MgO [Fm-3m], Sn migration by the interstitial mechanism, path: the lowest for long-range travel, charge +4 by DFT (r2SCAN) (remark: not checked against measurements) => lowest principal value of the elastic dipole difference, saddle point minus orientation-averaged ground state (positive = expansive) -13.9 eV, second-largest eigenvalue of the migration dipole tensor P_sad − ⟨P_gs⟩, ground state averaged over its orientations, positive sign for dilation 17.0 eV, largest principal value of the saddle-point elastic dipole tensor relative to the orientationally averaged ground-state dipole tensor (positive for lattice expansion) 25.9 eV
zinc-blende GaAs [F-43m], Ni migration by the interstitial mechanism, path: the lowest for long-range travel, charge 0 by hybrid DFT (HSE06) (remark: the same calculation in r2SCAN missed its lab check) => lowest principal value of the elastic dipole difference, saddle point minus orientation-averaged ground state (positive = expansive) -2.0 eV, second-largest eigenvalue of the migration dipole tensor P_sad − ⟨P_gs⟩, ground state averaged over its orientations, positive sign for dilation -0.4 eV, largest principal value of the saddle-point elastic dipole tensor relative to the orientationally averaged ground-state dipole tensor (positive for lattice expansion) -0.4 eV
c-BN, Ar_i migration, path: the lowest for long-range travel, charge 0 by DFT-PBEsol (remark: a rival form or path lies close; not checked against measurements) => lowest principal value of the elastic dipole difference, saddle point minus orientation-averaged ground state (positive = expansive) -25.5 eV, second-largest eigenvalue of the migration dipole tensor P_sad − ⟨P_gs⟩, ground state averaged over its orientations, positive sign for dilation -3.4 eV, largest principal value of the saddle-point elastic dipole tensor relative to the orientationally averaged ground-state dipole tensor (positive for lattice expansion) 35.3 eV
rutile GeO2, He_i migration, path: the lowest for long-range travel along one line, charge 0 by DFT (r2SCAN) (remark: not checked against measurements) => lowest principal value of the elastic dipole difference, saddle point minus orientation-averaged ground state (positive = expansive) -0.2 eV, second-largest eigenvalue of the migration dipole tensor P_sad − ⟨P_gs⟩, ground state averaged over its orientations, positive sign for dilation 0.9 eV, largest principal value of the saddle-point elastic dipole tensor relative to the orientationally averaged ground-state dipole tensor (positive for lattice expansion) 0.9 eV
baddeleyite (ZrO2), V_O-mediated F_O diffusion, path: the lowest for long-range travel within one plane, charge +1 by DFT (r2SCAN) (remark: a rival form or path lies close; not checked against measurements) => lowest principal value of the elastic dipole difference, saddle point minus orientation-averaged ground state (positive = expansive) -7.1 eV, second-largest eigenvalue of the migration dipole tensor P_sad − ⟨P_gs⟩, ground state averaged over its orientations, positive sign for dilation -0.4 eV, largest principal value of the saddle-point elastic dipole tensor relative to the orientationally averaged ground-state dipole tensor (positive for lattice expansion) 5.3 eV
C-type Y2O3, Ca_i migration, path: the lowest for long-range travel, charge +2 by hybrid DFT (HSE06) (remark: not checked against measurements) => lowest principal value of the elastic dipole difference, saddle point minus orientation-averaged ground state (positive = expansive) -5.3 eV, second-largest eigenvalue of the migration dipole tensor P_sad − ⟨P_gs⟩, ground state averaged over its orientations, positive sign for dilation 5.0 eV, largest principal value of the saddle-point elastic dipole tensor relative to the orientationally averaged ground-state dipole tensor (positive for lattice expansion) 15.9 eV
C [Fd-3m], Ru migration by the interstitial mechanism, path: the lowest for long-range travel, charge 0 by DFT (r2SCAN) (remark: a change of spin could lower the barrier; a rival form or path lies close; this method missed its lab check) => lowest principal value of the elastic dipole difference, saddle point minus orientation-averaged ground state (positive = expansive) -26.3 eV, second-largest eigenvalue of the migration dipole tensor P_sad − ⟨P_gs⟩, ground state averaged over its orientations, positive sign for dilation 8.4 eV, largest principal value of the saddle-point elastic dipole tensor relative to the orientationally averaged ground-state dipole tensor (positive for lattice expansion) 25.8 eV
Si2N2O [Cmc2_1, No. 36], Au_i migration, path: the lowest for long-range travel along one line, charge -1 by DFT-PBEsol (remark: a rival form or path lies close; not checked against measurements) => lowest principal value of the elastic dipole difference, saddle point minus orientation-averaged ground state (positive = expansive) -2.6 eV, second-largest eigenvalue of the migration dipole tensor P_sad − ⟨P_gs⟩, ground state averaged over its orientations, positive sign for dilation 1.5 eV, largest principal value of the saddle-point elastic dipole tensor relative to the orientationally averaged ground-state dipole tensor (positive for lattice expansion) 6.9 eV